Simulation summary

[HISS] H_i point defect near the interface of a-La2O3 on a-SiO2, charge-dependent bonding (+2: 1 La + 1 O, -1: 4 La), 5.5 Å within a-La2O3 from interface 1 (remark: one site in one model; the glass itself may hold the carrier; includes a wider rearrangement of the stack; not converged with the cell's size; its depth differs with its charge; the same calculation in HSE06 missed its lab check): transition level above valence band of amorphous La2O3 (+2/+1) = 0.54 eV